Calculated properties

According to r2SCAN+rVV10, tBuCOOH adsorbed on α-cristobalite SiO2(101) with 4.9 single silanols per nm² (molecular adsorption, coverage 0.61 nm⁻²) has a shortest hydrogen bond (O-H···O, from the surface's H to the acceptor) of 1.68 Å, a largest change in C-O bond length on adsorption of -0.043 Å and a largest change in O-H bond length on adsorption of 0.025 Å.